compound & space group & theory & single-crystal elastic constant C45 [GPa] & single-crystal elastic constant C46 [GPa] & single-crystal elastic constant C56 [GPa] \\
\hline
C7H8N2O4 & P-1 & r2SCAN+rVV10 & 3.4 & -2.3 & -1.5 \\